Cu$_{3}$Ti$_{2}$ in P4/nmm by DFT-r2SCAN => net magnetization 0.1 μB per atom
Mn4PtPd2Ni3 in P4mm by r2SCAN+SOC => net magnetization 1.9 μB per atom
KIrF6 in R-3m by DFT-PBEsol => net magnetization 0.2 μB per atom
Fe2B in I4/mcm, spins parallel by PBEsol+SOC => net magnetization 1.1 μB per atom [lab value: Fe2B (I4/mcm): saturation moment per atom = 1.27 μB (extrapolated to 0 K)]
MnTeS2 in R-3m, +1% biaxial strain in the (0001) plane by DFT-PBEsol => net magnetization 0.5 μB per atom
Mn3CoPd2 in P4/mmm by WC => net magnetization 2.2 μB per atom
FeB-type MnB in Pnma by PBEsol+SOC => net magnetization 0.9 μB per atom [lab value: saturation moment per atom = 0.96 μB (0 K)]
Ni2SSe in P-4m2, on the lattice of Pt2SSe by DFT-HSE06 (remark: doubtful) => net magnetization 0.0 μB per atom